DFT results

Calculations on Hf5ZrZn2P2 (Cm) with BLYP yield a calculated band gap of 0.00 eV.
With DFT-r2SCAN, we obtain for NbW4Mo5 (P4/mmm, no. 123) a unit cell dimension a of 3.168 Å, a length of lattice vector c of 15.89 Å, a D_calc of 13.62 g/cm³, an average nearest-neighbor distance ⟨dNN⟩ of 2.737 Å and a shortest interatomic distance of 2.727 Å.
With DFT-r2SCAN, we obtain for sulfur at the nitrogen position (next to 3 Hf and 3 Zr) in Hf2Zr2VN5 (R-3m, no. 166) (1/20 substitution) a unit cell dimension a of 3.236 Å, a length of lattice vector c of 38.72 Å and a mean dopant-site bond length (CN = 6) of 2.481 Å.
With r²SCAN+SOC, we obtain for the (100) surface of RhCu5 (Cmmm) (5.5 Å film) a density of electronic states g(E) within roughly 0.2 eV on either side of the Fermi level of 0.742 states/eV per atom.
With DFT-r2SCAN, we obtain for the (001) face of Au8ZnAl2 (P-1, no. 2) (13.2 Å thick) a surface energy γ of 0.93 J m-2.
Calculations on arsenic at the phosphorus position in La3Rh9P2 (P-3m1, no. 164) (1/4 substitution) with DFT-r2SCAN yield a unit cell dimension a of 6.179 Å, a length of lattice vector c of 7.452 Å, a mean dopant-site bond length (CN = 6) of 2.381 Å and a volumetric strain based on volume per atom of 1.323 %.
With DFT-PBEsol, we obtain for a neutral Cd vacancy in CuCd2GaTe4 (I-42m) (32-atom cell, from the pure elements) a defect formation enthalpy ΔHf of 1.70 eV.
Calculations on Sn substituting for Ga in Y4GaTeSe2 (P2/m) (1 in 4) with DFT-PBEsol yield a density of electronic states g(E) within roughly 0.4 eV on either side of the Fermi level of 0.395 states/eV per atom.